First-principles data

We ran TASK on O vacancy with 2 added H atoms near the amorphous HfO₂/amorphous InGaZnO₄ interface (depth in a-InGaZnO₄ = 0.8 Å, relative to interface 1) (remark: one site in one model; shallow levels aren't counted; the passivant doesn't stay bonded at the defect; includes a wider rearrangement of the stack) and found that its lowest-formation-energy charge state with the Fermi level at the valence band edge of amorphous InGaZnO₄ is 4 e and its stable charge state at the CBM of amorphous InGaZnO₄ is 2 e. When a Ga vacancy with added H near the interface of amorphous SiO2 on amorphous InGaZnO4 (model 2) (depth in a-InGaZnO₄ = 2.4 Å, relative to interface 1) is calculated with r²SCAN (remark: one site in one model; shallow levels aren't counted; the defect moves or rebonds away from this site; includes a wider rearrangement of the stack), the lowest-formation-energy charge state with the Fermi level at the valence band edge of amorphous InGaZnO₄ is 2 e and the stable charge state at the CBM of amorphous InGaZnO₄ is -2 e. We ran HISS on a-Al₂O₃/a-InGaZnO₄ interface with a nearby oxygen vacancy (at a depth of 6.6 Å in amorphous InGaZnO₄ from interface 2, with 2 Ga, 1 In and 1 Zn nearest neighbors) (remark: one site in one model; shallow levels aren't counted; includes a wider rearrangement of the stack; a lower structure may be missing) and found that its lowest-formation-energy charge state with the Fermi level at the valence band edge of amorphous InGaZnO₄ is 2 e and its stable charge state at the CBM of amorphous InGaZnO₄ is 0.00 e.